crystal, symmetry, theory, remark, ΔE_mix vs. Cm SnGe2Si2 and Cm SnC2Si2 [meV/atom]
Sn2GeC3Si4, "Cm, no. 8", MS2, doubtful: it includes the strain energy of another functional's geometry, -93.16
Sn2Ge3CSi4, "Cm, no. 8", PBEsol, doubtful: the cell and its end members may not have kept one structure, 102.4